Calculated properties

* CuAu-ordered Ga2SbAs, under biaxial strain of +1% in the (001) plane, other dimensions fixed: r²SCAN+SOC elastic strain energy 2.236 meV atom⁻¹, average in-plane stress (tensile positive) 1.327 GPa
* TiHfSrBaO6 (space group Cm, no. 8), ε_[001] = -1%, uniaxial: r2SCAN elastic strain energy 1.226 meV atom⁻¹, uniaxial stress (+ tensile, − compressive) -2.775 GPa
* GaIn2P3 (space group P3m1, no. 156), (0001) biaxial strain, ε = +0.5%: GFN1-xTB (tight binding) elastic strain energy 0.494 meV atom⁻¹, average in-plane stress (tensile positive) 0.629 GPa
* Ga2TeS (space group Ima2, no. 46), (001) biaxial strain, ε = -1.5%: PBE elastic strain energy 1.588 meV atom⁻¹, average in-plane stress (tensile positive) -0.626 GPa